[r²SCAN+D4] cubic GdIr₂ in Fd3̄m: magnetic moment = 2.35 μB/atom [observed: saturation moment per atom = 2.28 μB (cubic Laves)]